Simulation summary

formula  case  method  remark  IR intensity per cell with the field normal to the surface [km/mol]
clean Si(001)-2×1  band of the wag of H bonded to Ge and Si (mixed with the torsion of GeH2 bonded to Ge; one mode per cell) at the reacting site after the step Ge2H6(g) → Ge2H5* + H* (at neighbouring atoms of two dimers in one row (bare Si and bare Si)), 2.4 nm² cell  rev-vdW-DF2  not checked against measurements; the product may have lower forms  0.8
amorphous SiO₂ slab bearing 4.1 OH per square nanometer of surface  band of the wag of CH2 bonded to two C (one mode per cell) at the reacting site after the step O-H* + Si(nPr)Cl3 → O-Si(nPr)Cl2* + HCl, 1.5 nm² cell  rev-vdW-DF2  not checked against measurements; one small patch, and a learned potential made the glass; the product may have lower forms  0.8